Computed values

formula; case; theory; remark; result
OH-terminated amorphous SiO2 (4.1 OH nm⁻²); "bis(2,4-dimethylpentadienyl)ruthenium adsorbed on a full inhibitor layer of (dimethylamino)trimethylsilane (bound by SiMe3(NMe2) + H* → SiC3H9* + C2H7N; 2.8 per nm²), less one molecule per cell,, 1.45 nm² periodic slab, gas held at 10 Pa"; transition-state theory on r²SCAN+rVV10; "not checked against measurements; one patch of a glass that a learned potential made; the slab has a lower form; with estimated vibrations"; lg θeq for molecular adsorption at 250 °C, with no reactions considered -8.7
clean Mo(110); "MoOF4 adsorbed on a full inhibitor layer of bis(dimethylamino)dimethylsilane (bound by SiMe2(NMe2)2 → SiC6H17N2* + ½ H2; 2.0 per nm²), less one molecule per cell,, 1.54 nm² periodic slab, gas held at 10 Pa"; transition-state theory on r²SCAN+rVV10; "not checked against measurements; with estimated vibrations"; lg θeq for molecular adsorption at 400 °C, with no reactions considered 0.0
clean Ru(0001); "HfCl4 adsorbed on a full inhibitor layer of C6H6 (bound by C6H6 → C6H6*; 2.5 per nm²), less one molecule per cell,, 1.57 nm² periodic slab, gas held at 10 Pa"; transition-state theory on optB88-vdW//r²SCAN+rVV10; "not checked against measurements; the inhibitors move aside, over an unknown barrier; with estimated vibrations"; lg θeq for molecular adsorption at 250 °C, with no reactions considered 0.0
OH-terminated amorphous HfO2 (6.7 OH nm⁻²); WF6 adsorbed, 1.19 nm² periodic slab, gas held at 10 Pa; transition-state theory on r²SCAN+rVV10; "not checked against measurements; includes a rearrangement of the surface; one patch of a glass that a learned potential made"; lg θeq for molecular adsorption at 250 °C, with no reactions considered 0.0
clean Cu(111); "RuO4 adsorbed on a full inhibitor layer of butanethiol (bound by BuSH → C4H9S* + ½ H2; 6.1 per nm²), less one molecule per cell,, 1.48 nm² periodic slab, gas held at 10 Pa"; transition-state theory on optB88-vdW//r²SCAN+rVV10; "not checked against measurements; its electronic state is in doubt; with estimated vibrations"; lg θeq for molecular adsorption at 250 °C, with no reactions considered 0.0
bare Pt(111); "HfCl4 adsorbed on a full inhibitor layer of aniline (bound by aniline → aniline*; 1.8 per nm²), less one molecule per cell,, 1.67 nm² cell, gas at 10 Pa"; transition-state theory on r²SCAN+rVV10; "not checked against measurements; with estimated vibrations"; lg θeq for molecular adsorption at 250 °C, with no reactions considered 0.0
clean W(110); tris(dimethylamino)(methyl)silane adsorbed, 1.13 nm² periodic slab, gas held at 10 Pa; transition-state theory on rev-vdW-DF2//r²SCAN+rVV10; this method missed its lab check on desorption; lg θeq for molecular adsorption at 250 °C, with no reactions considered -2.9
bare amorphous Al2O3; methoxo(methyl)bis(methylcyclopentadienyl)hafnium adsorbed, 1.11 nm² cell, gas at 10 Pa; transition-state theory on optB88-vdW//r²SCAN+rVV10; "not checked against measurements; one patch of a glass that a learned potential made; the adsorbed molecule has a nearly broken bond"; lg θeq for molecular adsorption at 250 °C, with no reactions considered 0.0